Calculated properties

Compound; Space group; Case; Theory; Volume per atom [Å³ per atom]
AgAl4Si (silver aluminum silicide); I41/amd; -; DFT-r2SCAN; 18.3
SrZn2Cl6 (strontium zinc chloride); C2/m; -; r²SCAN+D4; 27.3
ordered PdGe0.2Si0.8; P4/mmm; -; DFT-PBEsol; 14.3
HfZr2N; Immm; -; DFT-PBEsol; 17.6
intermetallic CaLaIn4; Imm2; -2% strain applied along the [100] axis; DFT-r2SCAN; 27.7
intermetallic MgZrIrAl; F-43m; -; DFT-r2SCAN; 16.6
intermetallic Ru3Al5; Amm2; -; r²SCAN+SOC; 14.1
ordered W0.75Mo0.25Ta2; Immm; -; EAM (force field); 17.2
intermetallic LiSnBi; R-3m; -; DFT-PBEsol; 27.1
CsIn4I5; I4/m; -; SevenNet-l3i5 (machine-learned potential); 46.3
Sc3AgZn3Si2 (scandium silver zinc silicide); P-62m; -; PET-MAD-S 1.6 (machine-learned potential); 16.9
Sc2RuPt; P4/mmm; -; DFT-HSE06; 16.8